## Sr5Sn2P6 in Pbam, absolute temperature 300 K
r2SCAN+rVV10 results
median speed of the phonons responsible for heat conduction along the hardest heat-flow direction: 2.1 km s⁻¹
median relaxation time τ of the heat carriers in the most thermally resistive direction: 17 ps

## TmBi2O4I in P4/mmm, absolute temperature 300 K
r2SCAN results
median speed of the phonons responsible for heat conduction along the hardest heat-flow direction: 1.6 km s⁻¹
median relaxation time τ of the heat carriers in the most thermally resistive direction: 38 ps